Calculated properties

At the r²SCAN+rVV10//rev-vdW-DF2 level, the elementary step *AlBr + *H → *Al + *HBr over Mo(321) (remark: this method puts whole depositions too far uphill) shows a reaction energy (each species adsorbed separately) of 2.54 eV.

At the optB88-vdW//rev-vdW-DF2 level, the reaction H2* → 2 H* on Ru(0001) precovered with 2.0 tmm per nm² (1.02 nm² cell, tmm: trimethylenemethane) (remark: not checked against measurements) shows a reaction energy (each species adsorbed separately) of -0.77 eV.